* amorphous phase of In-Ga-Zn-O with 1:3:6 cation stoichiometry, Zn atom (bonded to 4 O at 1.98 to 2.01 Å), defect-free, quenched sample 6: HSE06 on r2SCAN geometries (remark: such values missed their lab check; a learned potential made the glass) zinc-67 quadrupolar coupling C_Q 34.9 MHz
* amorphous In-Ga-Zn oxide (In:Ga:Zn = 2:3:1), Zn atom (bonded to 4 O at 1.94 to 2.01 Å), defect-free, quenched sample 8: HSE06 on r2SCAN geometries (remark: such values missed their lab check; a learned potential made the glass) zinc-67 quadrupolar coupling C_Q 15.4 MHz